Computed values

1. zero-bias junction of FE Hf0.5Zr0.5O2(001) (Pca2_1) with Ti-terminated TiN(111) on both sides, 8 cation planes thick, ordered alloy, rock-salt TiN strained to fit the film, abrupt single-domain model, polarization counted from cubic fluorite, with 1/2 O removed and 1/2 F added for each outermost cation at its top interface: PBEsol on r²SCAN+rVV10 geometries (remark: not checked against measurements; such voltages were far off in lab checks, mostly with the wrong sign) built-in bias from the top-minus-bottom electron barrier difference at zero electric displacement 0.19 V